DFT results

* HfO₂ with an amorphous structure, one H2 molecule: r2SCAN on r2SCAN+rVV10 geometries (remark: not checked against measurements; a learned potential made the glass; for the intact gas, which may also react with the glass) E(host + gas) − E(host) − E(free gas) at the most stable site (median of 5 cells) 0.34 eV
* amorphous In-Ga-Zn oxide (In:Ga:Zn = 3:1:1), O atom (neighbours Zn at 1.97 Å (which has 4 O), In at 2.14 Å (6 O), In at 2.31 Å (6 O), In at 2.51 Å (6 O)), defect-free, quenched sample 1, 1 eV broadening, energy scale calibrated to ZnO's measured peak: r2SCAN with a full core hole (remark: not checked against measurements; a learned potential made the glass) O K-edge XAS peak cross-section (1st of 2 peaks) 1.01 Mb, O K-edge XANES peak height (absolute cross section, 2nd of 2 peaks) 0.68 Mb
* surface reaction SiF(CH₃)₃_ads → Si(CH₃)₃_ads + F_ads on single-crystal Ru(0001): optB88-vdW//rev-vdW-DF2 (remark: the same calculation in rev-vdW-DF2 missed its lab check; a lower path, on which other bonds change too, may exist; only an estimate, as no saddle converged) Ea from the adsorbed reactant 1.25 eV, apparent activation barrier, referenced to the gas-phase reactant 0.67 eV
* low-density a-InGaZnO₄ (ρ = 5.53 g/cm³), Ga atom (neighbours O at 1.80, 1.82 and 1.84 Å; H at 1.63 Å; nearest metal Zn at 2.93 Å; 1.58 Å from the defect) at an O vacancy holding one H (charge -1; as H on metal; the missing O was bonded to 1 In and 2 Ga; nearest metals Ga at 1.6 Å, In at 2.1 Å, Ga at 2.5 Å, Zn at 3.4 Å and In at 3.5 Å): HSE06 on r2SCAN geometries (remark: such values missed their lab check; a learned potential made the glass; metals trap two of the electrons, and in HSE06 such forms are almost never as stable as charge +1; includes a lasting rearrangement of the glass) ⁷¹Ga quadrupolar coupling constant C_Q -16.6 MHz, ηQ 0.81
* B substituting for one Si atom at a depth of 0.6 Å in Co/Si-terminated CoSi(100): RPBE on rescaled rev-vdW-DF2 geometries (remark: the same calculation in rev-vdW-DF2 missed its lab check on pure metals) segregation energy relative to the equivalent site 4.4 Å below the surface (negative if this site is favored) 0.16 eV
* bare W(110), reaction Mo(NtBu)2(NMe2)2 → Mo(NtBu)2(NMe2)* + NMe2* (Mo(NtBu)2(NMe2)2 = bis(tert-butylimido)bis(dimethylamido)molybdenum) at a full inhibitor layer of (dimethylamino)trimethylsilane (bound by SiMe3(NMe2) → SiC5H14N* + ½ H2; 2.0 per nm²), less one molecule per cell,, 1.48 nm² cell: optB88-vdW//r2SCAN+rVV10 (remark: not checked against measurements; an unconfirmed saddle; the inhibitors move aside, over an unknown barrier) energy of the transition state with respect to the separated reactants -2.72 eV, activation energy from the adsorbed state 0.33 eV, shift of the transition-state energy by the inhibitor, inhibited less uninhibited surface, each at its best site 2.07 eV
* thermal ALD of MoSi2 on Si-terminated tetragonal MoSi2(112) from Mo(C6H6)2, then Si2Cl6, then H2, doses: 10 Pa for 2 s then 100 Pa for 10 s then 100 Pa for 10 s, with 5 s purges: a mean-field microkinetic model on r2SCAN+rVV10//rev-vdW-DF2 (worse than guessing on published processes) (remark: this model missed its lab check; the model has no sink for the precursor's carbon, so any that stays limits growth; some by-products' volatility is assumed; no growth of MoSi2, with solid SiC favoured; that may be false, as this functional puts deposition too far uphill; the lack of growth may be false, as a ligand can't leave in the model) net Mo GPC at 200 °C 0.00 atoms/nm², net Si GPC at 200 °C 0.00 atoms/nm²
* C₂H₆* → 2 CH₃* on the Ru/Si-terminated (110) surface of CsCl-type RuSi: rev-vdW-DF2 (remark: not checked against measurements) reaction energy relative to isolated adsorbed species, without coadsorbate interactions 0.78 eV